First-principles data

[PET-OMAD-S (machine-learned potential)] Pb4Te3S (Pm-3m): atomic volume = 31.8 Å³/atom
[PBE0@PBE] Y3LuAl2O9 (#157): calculated band gap = 6.39 eV
[DFT-PBEsol] tungsten disulphide, 2D slab, biaxial strain ε∥ = +1.2%: CBM depth below vacuum = 4.02 eV
[MACE-MPA-0 (machine-learned potential)] beta-germanium(IV) nitride, Se replacing N (site 1 of 2), 1/16 substitution: ΔE_sub = 2.31 eV
[PBE0@PBE] HfSnO4 (#141): calculated band gap = 4.81 eV
[DFT (LDA)] WSSe, P replacing Se in a sheet, 1/12 substitution (remark: doubtful): vacuum work function = 6.06 eV
[MACE-MPA-0 (machine-learned potential)] Hf3ZrC2Si2 (#6) (remark: doubtful: the cell and its end members may not have kept one structure): mixing enthalpy with respect to Pmc21 Zr2CSi and Pmc21 Hf2CSi = -2.330 meV per atom
[DFT (r2SCAN)] Zn3CdTeSe2S (#8): ΔHf = -0.74 eV atom⁻¹
[PBE+D3(BJ)] Ge2AsP (#8), 2D slab, 2-layer slab: mean nearest-neighbor separation = 2.406 Å, vertical distance between the top and bottom atoms = 11.34 Å, average spacing between neighboring layers = 6.338 Å
[r2SCAN+D4] GaSBr (Pmmn), neutral Br interstitial, 24-atom cell: calculated widest gap in the density of states around EF = 1.552 eV, calculated gap between the highest occupied and lowest unoccupied levels = 0.000 eV
[DFT (r2SCAN)] InSc2BN4 (010) (#8), 8.6 Å thin film (remark: doubtful: the cells may differ in a second way, such as a distortion that only some of them made, so their differences needn't come from the stated change): IP = 4.12 eV
[rev-vdW-DF2] NbHfTe4 (P-6m2), neutral Cu interstitial, 24-atom cell: density of electronic states g(E) within roughly 0.4 eV on either side of the Fermi level = 0.570 states/eV per atom